Computed values

dried non-crystalline SiO2 with strained, surface-exposed Si and free OH at an areal density of 1.4 nm⁻², S atom (bonded to 2 H, and to Si of the surface) of intact adsorbed H2S, coverage = 0.69/nm2 by HSE06 ΔSCF on r2SCAN+rVV10 geometries (remark: not checked against measurements; one small patch, and a learned potential made the glass; the surface is metastable, as it has a lower form) -> E_B(S 2p3/2) − E_B(S 2p3/2 of S bonded to 2 H in gas-phase H2S) 1.57 eV
RP-phase Sr4Ti3O10, (001) film clamped to the lattice of SrMoO3, space group Aea2, the ideal Ruddlesden-Popper cell's axes a ≤ b, single domain at 0 K and fixed strain by DFT (LDA) (remark: the same calculation in r2SCAN+rVV10 missed its lab check; the cell is polar, so this may be a frozen ferroelectric's response) -> minimum principal static relative permittivity 29.1, median eigenvalue of the static permittivity tensor ε_s 106, highest principal value of the static permittivity tensor 145
Σ5 (210) twin boundary in B20 CoSi by LDA + Landauer transport (remark: the same calculation in r2SCAN missed its lab check on pure metals' clean boundaries; sensitive to the cell, as the crystal has few channels; its magnetic state is unsure) -> RA 31.0 fΩ m², electron reflection coefficient R (mean) 70.9 %, Landauer conductance per unit area 0.02286 ×10¹⁵ S/m²
monoclinic Ga2O3, Ag in an interstitial position by DD-RSH-CAM (remark: a lower state may be missing; this method missed its lab check on levels) -> 0–0 transition energy for electron capture starting from charge state +2 3.84 eV, relaxation energy for electron capture in charge state +2 1.03 eV, mean energy of the phonons coupled to electron capture by a center of charge +2 69 meV, classical barrier height E_b for radiationless electron capture at defect charge +2 1.92 eV, peak emission energy E_em for electron capture at charge +2 (if radiative) 2.81 eV, 300 K emission peak width (FWHM) for capture of a CBM electron by the +2 charge state 0.67 eV
an isolated pair of neutral Be and Bi atoms, lowest electronic state found, head-on collision, by centre-of-mass energy by scalar-relativistic LDA (remark: not checked against measurements; lacks spin-orbit coupling, which matters here) -> apsis of the collision at 1 eV 1.731 Å, apsis of the collision at 3 eV 1.618 Å, apsis of the collision at 10 eV 1.400 Å, apsis of the collision at 30 eV 1.134 Å, apsis of the collision at 100 eV 0.851 Å
Si adatom on ZrSi2(001) (C49 structure, Si/Zr termination), unreconstructed by RPBE + transition-state theory with r2SCAN vibrations (remark: the same calculation in r2SCAN missed its lab check on pure metals' adatoms; this ideal face wouldn't be stable in equilibrium) -> log10 of the defect diffusion coefficient along [100] in cm²/s at 300 °C -5.9
4 ML WSe2 film with an AbA-CaC-AbA-BcB stacking pattern, sites labeled bottom to top, uppercase for anions and lowercase for cations by DFT (LDA) (remark: not checked against measurements) -> average electrostatic potential at the atoms of layer 2 relative to those of layer 1 (layers numbered from the bottom) 76.0 mV, average electrostatic potential at the atoms of layer 3 relative to those of layer 2 (layers numbered from the bottom) -63.6 mV, average electrostatic potential at the atoms of layer 4 relative to those of layer 3 (layers numbered from the bottom) -77.8 mV
rock-salt AlN co-doped with 8.33 at.% Ca and 4.17 at.% Ta (cation basis), fully relaxed, single Al42Ca4Ta2N48 SQS by DFT (LDA) (remark: the same calculation in r2SCAN+rVV10 missed its lab check) -> energy relative to the wurtzite-type (B4) structure 205.5 meV per formula unit
bare amorphous InGaZnO4, surface In atom (bonded to 5 O; 3.6 Å below the adsorbate-free surface's top heavy atom) beside reacted (3-dimethylaminopropyl)dimethylindium (split into C6H15InN (on O) and CH3 (on In)), coverage 0.86 per nm² by r2SCAN ΔSCF on r2SCAN+rVV10 geometries (remark: its lab check passed, but had no case like this; one small patch, and a learned potential made the glass; its calibration, in a metal, may not carry over; other products may be lower) -> In 3d5/2 core-level binding energy (CLBE, from the surface's pre-adsorption vacuum level, aligned to one measured peak) 450.41 eV
Rh (space group Fm-3m), substitutional Si on the Rh site at the 1/2⟨110⟩ 60° dislocation, b = 1/2⟨110⟩, ξ ∥ ⟨110⟩, (111) glide plane, defect repeated periodically every 8.0 Å along the line by DFT-PBEsol -> Si nearest-neighbour distance in bulk 2.64 Å, Löwdin atomic charge on Si (bulk) -0.22 e
bare ruthenium(0001), reaction Ta(NMe2)5 → C10H29N5Ta* + H* (by C-H scission; Ta(NMe2)5 = pentakis(dimethylamido)tantalum) at a full inhibitor layer of acetic acid (bound by AcOH → C2H3O2* + ½ H2; 7.6 per nm²), less one molecule per cell,, simulation cell cross-section 1.57 nm² by r2SCAN+rVV10 -> length of the reacting C–H bond in the transition-state structure 1.73 Å, length of the reacting H–Ru bond in the transition-state structure 1.91 Å, length of the reacting C–Ru bond in the transition-state structure 3.31 Å
normal Si-O bond near the amorphous SiO2/amorphous InGaZnO4 interface (model 2), 2.1 Å into the amorphous SiO2 from interface 1, total charge 0, reaction: Si-O + H2O → Si-OH + H-O by RPBE + transition-state theory with a kT/h prefactor (remark: one path at one site in one model; may include a change elsewhere in the stack; not checked against measurements) -> log10 of the ZPE-corrected forward rate constant in s⁻¹ at 125 °C -5.3, log10 of the ZPE-corrected forward rate constant in s⁻¹ at 400 °C 2.4, log10 of the reverse-reaction rate per second with zero-point vibrational energy correction, 125 °C 0.2, log10 of the reverse-reaction rate per second with zero-point vibrational energy correction, 400 °C 5.6
hydrogenated amorphous silicon carbonitride (SiCN:H) with 21% H (modelled as Si46N32C26H28), one Kr atom by transition-state theory on r2SCAN on r2SCAN+rVV10 geometries (remark: not checked against measurements; the glass is a bond-switching model; uncertain by an order of magnitude or more; a real film may be far more permeable) -> log10 permeability in mol/(m s Pa) at 25 °C (dilute-gas limit, median of 5 cells) -78.8, log10 permeability in mol/(m s Pa) at 200 °C (dilute-gas limit, median of 5 cells) -55.1, log10 permeability in mol/(m s Pa) at 400 °C (dilute-gas limit, median of 5 cells) -43.0
zinc-blende GaAs, F dopant on an As site, charge +1, spin 1/2, about Cs symmetry, nucleus: F with 2 Ga at 2.04 to 2.05 Å, part of the defect, 3.13 Å from the atom with the most spin by PBEsol on HSE06 geometries (remark: this charge is never the stable one; in a test radical the isotropic part was over 25% off the all-electron value) -> a_iso(¹⁹F) 524 MHz, anisotropic hf coupling A_aniso of ¹⁹F (A∥ = A_iso + 2A_aniso) 21.2 MHz
wurtzite AlN co-doped with Mg (8.33% of cation sites) and Hf (8.33% of cation sites), zero stress, one Al40Mg4Hf4N48 SQS supercell, coherent switching path through the planar layered-hexagonal structure by DFT (LDA) (remark: not checked against measurements) -> polarization reversal barrier 118.9 meV per formula unit, end-point energy difference of the switching path (final minus initial) at fixed dopant arrangement 4.1 meV per formula unit, P_s along c (ΔP/2) 124.6 μC/cm²
clean (110) surface of molybdenum, surface Mo atom (bonded to H and 10 Mo, and to Si of the adsorbate; level with the adsorbate-free surface's top heavy atom; one of 4 alike) beside the adsorbed product of the step Si2H6 → SiH3* + SiH3*, coverage = 0.89/nm2 by RPBE ΔSCF on r2SCAN+rVV10 geometries (remark: its lab check passed, but had no case like this; the product may have lower forms) -> molybdenum 3d5/2 electron binding energy below the Fermi level after calibration against a single experimental peak 227.66 eV, Mo 3d5/2 core-level shift with respect to the substrate line -0.24 eV
pristine (-111) facet of m-ZrO2, N atom (in H6NSi2; bonded to 2 Si, and to Zr of the surface) of reacted trisilylamine (split into SiH3 (on O) and H6NSi2 (on Zr)), coverage = 0.75/nm2 by PBEsol ΔSCF on r2SCAN+rVV10 geometries (remark: its lab check passed, but had no case like this; other products may be lower) -> N 1s core-level binding energy (CLBE, from the surface's pre-adsorption vacuum level, aligned to one measured peak) 401.87 eV
bare TiN(100), reaction RuO4 → RuO3* + O* at a full inhibitor layer of isopropanol (bound by iPrOH → C3H7O* + ½ H2; 5.0 per nm²), 1.78 nm² cell, gas at 10 Pa by transition-state theory on rev-vdW-DF2//r2SCAN+rVV10 (remark: not checked against measurements; from a constrained structure, not a true saddle; its electronic state is in doubt; other bonds change too; with estimated vibrations) -> Arrhenius activation energy of the reaction from the adsorbed state at 250 °C 0.80 eV, common logarithm of the forward reaction rate coefficient (per second, from the adsorbed state) at 250 °C 5.4, lg(k_rev/s⁻¹), T = 250 °C 11.4, log10(forward TOF / s⁻¹) at 250 °C, without the back reaction 4.2
co-substituted Mg/Hf pair on two Al sites at the 180° ferroelectric domain wall parallel to (11-20) in wurtzite AlN, armchair inversion domain wall kept flat as it moves, net defect charge 0, positions (0.333, 0.667, 0) and (-0.667, -0.333, 0) in the non-polar parent unit cell, 107 Å² of wall per defect pair by HSE06 on r2SCAN+rVV10 geometries (remark: not checked against measurements) -> overall activation energy for the domain wall to cross the defect, easier direction 2.102 eV, E_a for domain-wall motion past the defect (overall, hard direction) 2.102 eV, E_b of the pristine domain wall (same wall area) 2.017 eV
reaction of SiH3N(CH3)2 with SiH4 to form CH3N(CH3)SiH2SiH3 and H2 in the gas phase by CCSD(T)//ωB97X-D3(BJ) (remark: not checked against measurements) -> Δ_rH(298 K) 18.3 kJ mol⁻¹
gas-phase electron-impact dissociative ionization WF5Cl + e⁻ → F⁺ + WF4Cl + 2e⁻ by CCSD(T)//ωB97X-D3(BJ) (remark: not checked against measurements; some of this molecule's thresholds have a large triples correction) -> thermochemical threshold E_th(0 K) 21.95 eV
Si(CH3)2(a) → SiCH3(a) + CH3(a) on the cobalt (0001) surface by harmonic transition-state theory on optB88-vdW//rev-vdW-DF2 (remark: the same calculation in rev-vdW-DF2 missed its lab check on barriers) -> 200 °C forward rate constant, log10(k/s⁻¹) 6.8, 300 °C forward rate constant, log10(k/s⁻¹) 7.8, 400 °C forward rate constant, log10(k/s⁻¹) 8.5, log10 of the reverse rate constant in s⁻¹ at 300 °C, per site at unit coverages 7.0
isolated Be⁰–W⁰ atom pair, lowest state found, head-on (180° c.m. scattering), c.m. energies by scalar-relativistic MP2 (remark: not checked against measurements) -> apsis of the collision at 300 eV 0.578 Å, apsis of the collision at 1000 eV 0.3859 Å, apsis of the collision at 3000 eV 0.247 Å
gas-phase ligand exchange between SiH2I2 and Zn(C2H5)2 to form SiH2ICH2CH3 and Zn(C2H5)I by PBE0-D3(BJ)//ωB97X-D3(BJ) (remark: not checked against measurements) -> ΔH‡(298 K) relative to separated reactants on the singlet surface 49.1 kJ mol⁻¹